* amorphous Ga-Zn oxide (Ga:Zn = 1:2), Zn atom (bonded to 5 O; to 4 O without the defect; 3.16 Å from the defect) at interstitial H (charge +1; as a hydroxyl; nearest metals Zn at 2.3 Å, Zn at 2.4 Å, Ga at 2.5 Å, Zn at 2.5 Å and Zn at 2.6 Å): HSE06 on r2SCAN geometries (remark: such values missed their lab check; a learned potential made the glass) ⁶⁷Zn NQCC (C_Q) 18.5 MHz
* amorphous In-Ga-O with In:Ga = 1:5, Ga atom (neighbours O at 1.90, 1.92, 1.97, 1.99 and 2.03 Å; nearest metal Ga at 2.85 Å; 4.62 Å from the defect) at interstitial H (charge 0; as unbonded H; nearest metals Ga at 2.2 Å, Ga at 2.9 Å, Ga at 3.0 Å, Ga at 3.1 Å and Ga at 3.1 Å): HSE06 on r2SCAN geometries (remark: a learned potential made the glass; this method's Ga and In couplings were 30 to 70% too small in two measured radicals; the isotropic part lacks core polarization; this form is never the stable one in HSE06) Fermi contact term of the ⁶⁹Ga nucleus 8.8 MHz, gallium-69 principal hyperfine value of least magnitude 7.5 MHz, intermediate-magnitude principal value of the ⁶⁹Ga hyperfine tensor 7.6 MHz, largest-magnitude ⁶⁹Ga A-tensor principal component 11.4 MHz
* silylated SiO2 (α-cristobalite, (101) face) with 2.4 –OSi(CH₃)₃ and 2.4 residual OH per nm², Cl atom (bonded to Al; one of 3 alike) of intact adsorbed AlCl3, θ = 0.61 nm⁻²: r2SCAN+rVV10 (remark: one of several forms of this termination) bond length d(Cl-Al) 2.11 Å, z − z(top heavy atom of the adsorbate-free surface) -0.5 Å
* the reaction CH2CHC* → CHCHC* + H* on Ir(111): RPBE//rev-vdW-DF2 (remark: not checked against measurements) surface reaction energy ΔE, each adsorbate in its own cell 0.20 eV
* amorphous In-Ga-O with In:Ga = 3:1, O atom (bonded to 3 In and 1 Ga; 3.46 Å from the defect) at interstitial H (charge +1; as a hydroxyl; nearest metals In at 2.6 Å, In at 2.7 Å, In at 2.8 Å, In at 2.9 Å and In at 3.0 Å): HSE06 on r2SCAN geometries (remark: such values missed their lab check; a learned potential made the glass; includes a lasting rearrangement of the glass) electric quadrupole coupling constant C_Q of the O-17 nucleus 1.78 MHz
* [Fe(C3H4N2)(OH)(H2O)4]2+ cation in aqueous media, octahedral, sextet, ligand bound by 1 ring N, protonated at ring N; ligand, in any protonation state: pyrazole: ωB97M-V/SMD//B3LYP-D4 with no outer waters Wiberg bond order between iron and the coordinated ring nitrogen 0.30, Fe–hydroxido Wiberg BO 0.70, Fe–O_w Wiberg bond index (min) 0.15, maximum Fe–OH₂ Wiberg bond index 0.21
* gas-phase dissociative electron attachment e⁻ + ReMe4 → ReMe3 + CH3⁻: CCSD(T)//ωB97X-D3(BJ) (remark: not checked against measurements) thermodynamic energy threshold E_thr at 0 K 2.60 eV
* MgO (space group Fm-3m), vacancy of O, charge +2, atom: Mg with 5 O at 1.95 to 2.07 Å, 2.3 Å from the defect: r2SCAN ΔSCF (remark: such values missed their lab check, which had only other elements; the frozen core may make Mg's shifts 10 to 20% too large) Mg 2p core-level shift relative to the perfect crystal 1.02 eV, initial-state term of ΔE_B(Mg 2p) (defective minus perfect crystal) 1.05 eV, screening contribution to the Mg 2p binding-energy shift with respect to the pristine crystal -0.03 eV
* otherwise H-covered Si(001)-(2×1) with SB steps (nonrebonded), reaction Si2H5* + H* → SiH2* + SiH4(g) (elimination from an adsorbed fragment; the group's SiH3 leaves with the other site's H) at two neighbouring atoms of a step's edge (Si-Si2H5 and Si-H), 4.73 nm² simulation cell: r2SCAN+rVV10 (remark: not checked against measurements) ΔE_rxn (separated products) 1.18 eV, reaction energy to the adsorbed products, before desorption 2.44 eV
* CH3CH2CH2CH3 adsorbed on the Rh(111) surface: detailed balance with unit sticking on rev-vdW-DF2 (remark: this method missed its lab check on binding energies) log10(k_d/s⁻¹) for desorption at 200 °C 9.8, log10(k_d/s⁻¹) for desorption at 300 °C 10.8, log10(k_d/s⁻¹) for desorption at 400 °C 11.4
* baddeleyite-type HfO2, titanium-on-hafnium substitution, M_tot = 1 μ_B at q = -1, M_tot = 2 μ_B at q = -2: DD-r2SCAN (remark: such barriers missed their lab check, and real ones can be far lower) E_b,n (classical, CC diagram, q = -1 before capture) 0.00 eV, ΔE_b for e⁻ capture (Marcus), initial charge state -1 0.00 eV
* clean Mo(110), reaction Mo(C6H6)2 → C12H11Mo* + H* (by C-H scission) at a full inhibitor layer of acetylacetone (enol) (bound by Hacac → C5H7O2* + ½ H2; 3.3 per nm²), 1.54 nm² periodic slab model: r2SCAN+rVV10 (remark: not checked against measurements; a spectator ligand has slipped on or left its metal; a structure isn't fully relaxed) TS energy relative to separated reactants 2.69 eV, TS energy on the inhibited surface relative to that on the uninhibited surface, each at its best site 6.04 eV, ΔE_r for forming the adsorbed products from the non-interacting reactants 1.96 eV
* H⁻ + NHF⁺ ion-pair channel of gas-phase NH2F under electron impact: r2SCAN-D4//ωB97X-D3(BJ) (remark: not checked against measurements; a ground state's spin is unsure) thermodynamic energy threshold E_thr at 0 K 14.69 eV
* aqueous cleavage of the Si-F bond of Si(OSiH3)(OH)2-F (a cluster model of fluorinated SiO2) by acid hydrolysis with H3O⁺, 3 additional explicit water molecules, 1 M etchant, associative mechanism: ωB97M-V/SMD//B3LYP-D4 (remark: this method missed its lab check; probably too high, as the hydronium must stay beside the bond) electronic energy of the pre-reaction complex with respect to the separated reactants -41.9 kJ/mol, relative electronic energy of TS1 (Si–O bond forming, separated reactants = 0) -12.7 kJ/mol, electronic energy of INT1 (adduct) relative to the isolated reactants -21.0 kJ/mol, electronic energy change from the isolated reactants to transition state 2 (hydrogen transfer) 7.9 kJ/mol, E_elec rel. to isolated reactants (2nd intermediate, adduct) 5.0 kJ/mol, ΔE_el(TS3, Si–F cleavage + H transfer) vs. separated reactants 35.1 kJ/mol
* gas-phase dissociative electron attachment e⁻ + c-C4H2F4 → C4HF4 (SMILES FC1(F)[C]=CC1(F)F) + H⁻, parent molecule: 3,3,4,4-tetrafluorocyclobutene: PBE0-D3(BJ)//ωB97X-D3(BJ) (remark: not checked against measurements) thermodynamic energy threshold E_thr at 0 K 4.26 eV
* TiN(111), with a full layer of NH in the places of the next N, band of the bend of NH bonded to three Ti (the 2nd highest in wavenumber of 3 such; 10 modes per cell), slab model with a cell area of 0.9 nm²: rev-vdW-DF2 (remark: not checked against measurements; an idealized termination; less sure, as it couples to atoms that were held) infrared band strength per cell for out-of-plane polarisation 0.0 km/mol
* H2 adsorbed on H-precovered Ru(0001) with 13.8 H atoms per nm², periodic surface cell of 1.02 square nanometres: rev-vdW-DF2 (remark: this method missed its lab check on clean surfaces) chemisorption or physisorption energy (negative if bound) -0.23 eV
* W(110) (bcc) + 7.9 at./nm² H (random deposition + anneal), average of 2 samples, 114 Å² surface supercell: LAK + Boltzmann transport (remark: the same calculation in r2SCAN missed its lab check) 1 − p, with p the Fuchs specularity parameter (0 for specular reflection) 0.205, Δρ·d per surface, thick-film limit, averaged over current directions 3.35 μΩ cm nm, thickness-normalised excess resistivity Δρ·d for one surface of a thick film, current in the [001] direction 3.76 μΩ cm nm, thickness-normalised excess resistivity Δρ·d for one surface of a thick film, current in the [1-10] direction 2.95 μΩ cm nm
* amorphous 1:1:2 indium-gallium-zinc oxide, Zn atom (neighbours O at 1.94, 1.97, 1.98 and 2.07 Å; nearest metal Zn at 2.77 Å; 4.98 Å from the defect) at an O vacancy (charge +1; the missing O was bonded to 1 Ga and 2 Zn; nearest metals Ga at 1.9 Å, Zn at 2.1 Å, Zn at 2.5 Å, Zn at 3.2 Å and Ga at 3.3 Å): r2SCAN (remark: a learned potential made the glass; this form is never the stable one in HSE06) s-channel spin population in the atom's projector augmented-wave sphere 0.002 electrons, on-site p spin magnetisation within the PAW radius 0.002 electrons, local d spin magnetization in the PAW sphere 0.003 electrons
* single gas-phase pair of neutral Ba and Os atoms, lowest-energy electronic solution found, vs. two non-interacting atoms: scalar-relativistic ωB97M-V (remark: not checked against measurements) pair potential V(r) at r = 0.4 Å 8876.1 eV, pair potential V(r) at r = 0.45 Å 6172.8 eV, pair potential V(r) at r = 0.5 Å 4447.5 eV, pair potential V(r) at r = 0.6 Å 2460.4 eV, pair potential V(r) at r = 0.7 Å 1415.0 eV, pair potential V(r) at r = 0.8 Å 843.1 eV
* InGaZnO4 in the amorphous state, O vacancy (charge +1; the missing O was bonded to 1 In, 1 Ga and 2 Zn; nearest metals Ga at 1.8 Å, Zn at 2.1 Å, Zn at 2.1 Å, In at 2.7 Å and In at 3.2 Å): HSE06 (remark: not checked against measurements; a learned potential made the glass) energy relative to the average of the two neighboring charge states (positive if this form is never stable) 1.38 eV
* amorphous In-Ga-Zn oxide (In:Ga:Zn = 10:1:1), O atom (bonded to 4 In at 2.10 to 2.41 Å), defect-free, quenched sample 1: HSE06 on r2SCAN geometries (remark: such values missed their lab check; a learned potential made the glass) electric quadrupole coupling constant C_Q of the O-17 nucleus 2.80 MHz
* hydroxylated bixbyite In2O3(111), with 3.4 bridging OH per nm², reaction O-H* + ZnCl2 → O-ZnCl* + HCl (first ligand exchange), 1.78 nm² cell: ωB97M-V//r2SCAN+rVV10 (remark: r2SCAN+rVV10 missed its lab check on barriers) ΔE‡ (from the adsorbed state) 2.24 eV, transition state energy with respect to the isolated reactants -0.17 eV, reverse barrier from an intermediate 0.52 eV, energetic span δE, max(E_j − E_i) with state j after state i, desorption included 2.42 eV
* Si-terminated IrSi(011) with adsorbed cyclo[CH(SiH2)CHCHCHCH] (axes b < a < c): rev-vdW-DF2 (remark: this method missed its lab check) E_f [SiH4(g)/CH4(g)/H2(g) reference] 3.23 eV